First-principles data

Task: estimate the r2SCAN+D3(BJ) result for P₂SSe₂ in #12 (at 0.5 GPa).
Answer: lattice parameter along the a axis 13.40 Å, length of lattice vector b 3.495 Å, unit-cell edge length c 9.180 Å, ρ 3.899 g/cm3, mean nearest-neighbour (NN) spacing 2.245 Å and avg. 1NN shell distance (P site) 2.456 Å